* gas-phase dissociation Hf(OMe)4(PH3) → Hf(OMe)3(PH3) + OCH3: r2SCAN-D4//ωB97X-D3(BJ) (remark: not checked against measurements) bond dissociation energy at 0 K 4.73 eV